{"compound": "trigonal Li₂SnF₆", "space_group": "P321, #150", "method": "PBEsol", "electron effective mass [m_e]": 0.78}
{"compound": "tetragonal Cs₂CaV₂O₇", "space_group": "I4/mmm, #139", "method": "r2SCAN", "largest single-site spin moment (m_max) [μ_B]": 0.000}
{"compound": "orthorhombic MnPt₇", "space_group": "Cmmm, #65", "system": "-1.5% isotropic strain within the (001) plane", "method": "mBEEF", "magnetic moment per atom [μ_B/atom]": 0.58}
{"compound": "rhombohedral Ge₇Si₄C₃", "space_group": "R3m, #160", "method": "r2SCAN", "density of electronic states g(E) within roughly 0.4 eV on either side of the Fermi level [states/eV per atom]": 0.077}